DFT results

Formula	Space group	Functional	Field gradient Vzz (Ir) [×10²¹ V/m²]	Field gradient's asymmetry (Ir)	Quadrupole coupling size (Ir) [MHz]	Highest NQR line (Ir) [MHz]
Zr7Ir2Te2	Imm2	DFT-r2SCAN	31.4	0.42	620	319
Ir₄Sc₁₁Sn₉	Cmmm	DFT-r2SCAN	24.7	0.50	488	254